First-principles data

Calculations on an O atom (bonded to 2 In, 1 Ga and 1 Zn; 3.65 Å from the defect) at interstitial H (charge -1; as a hydroxyl; nearest metals Ga at 2.4 Å, Zn at 2.5 Å, Zn at 2.5 Å, In at 2.5 Å and Zn at 2.6 Å) in amorphous In-Ga-Zn-O (In:Ga:Zn = 2:1:3) with LAK on r2SCAN geometries (remark: such values missed their lab check; a learned potential made the glass; it may ionize in a larger cell; metals trap two of the electrons, and in HSE06 such forms are almost never as stable as charge +1; includes a lasting rearrangement of the glass) yield a quadrupole coupling C_Q of ¹⁷O of 2.63 MHz.
Calculations on an O atom (neighbours Ga at 1.88 Å (which has 5 O), In at 2.03 Å (5 O), In at 2.15 Å (6 O); 2.77 Å from the defect) at interstitial H (charge -1; as H on metal; nearest metals Zn at 1.8 Å, In at 1.8 Å, In at 2.8 Å, Ga at 2.9 Å and In at 3.0 Å) in amorphous In-Ga-Zn-O (In:Ga:Zn = 4:1:1) with LAK on r2SCAN geometries (remark: such values missed their lab check; a learned potential made the glass; usually not the lowest form at this charge) yield a quadrupole coupling C_Q of ¹⁷O of 5.23 MHz and a field-gradient asymmetry η of 0.39.
Calculations on an O atom (bonded to 1 In, 1 Ga and 1 Zn at 1.82 to 2.17 Å) in amorphous In-Ga-Zn oxide (In:Ga:Zn = 1:3:2) (defect-free, quenched sample 1) with LAK on r2SCAN geometries (remark: such values missed their lab check; a learned potential made the glass) yield a quadrupole coupling C_Q of ¹⁷O of 4.99 MHz.
Calculations on an O atom (bonded to 2 In, 1 Ga and 1 Zn at 1.92 to 2.38 Å) in amorphous In-Ga-Zn-O (In:Ga:Zn = 1:1:2) (defect-free, melt-quenched sample 3) with HSE06 on r2SCAN geometries (remark: such values missed their lab check; a learned potential made the glass) yield a quadrupole coupling C_Q of ¹⁷O of 2.18 MHz.